amorphous In-Ga-Zn oxide (In:Ga:Zn = 2:3:1), O atom (bonded to 1 In and 2 Ga; 3.63 Å from the defect) at interstitial H (charge -1; as a hydroxyl; nearest metals In at 2.6 Å, In at 2.7 Å, In at 2.7 Å, In at 2.8 Å and In at 2.9 Å) by r2SCAN (remark: such values missed their lab check; a learned potential made the glass; it may ionize in a larger cell; metals trap two of the electrons, and in HSE06 such forms are almost never as stable as charge +1; includes a lasting rearrangement of the glass) → electric quadrupole coupling constant C_Q of the O-17 nucleus 5.07 MHz, asymmetry parameter of the nuclear quadrupole interaction 0.27
amorphous indium-gallium oxide (2:1 In:Ga), O atom (bonded to 3 In and 1 Ga; 2.79 Å from the defect) at an O vacancy with one H 4.1 Å away (charge -1; as H on metal; the missing O was bonded to 1 In and 2 Ga; the metals nearest to the vacant site are In at 1.6 Å, In at 1.6 Å, In at 2.9 Å, In at 3.2 Å and Ga at 3.5 Å) by r2SCAN (remark: such values missed their lab check; a learned potential made the glass; metals trap two of the electrons, and in HSE06 such forms are almost never as stable as charge +1) → electric quadrupole coupling constant C_Q of the O-17 nucleus 2.66 MHz, asymmetry parameter of the nuclear quadrupole interaction 0.75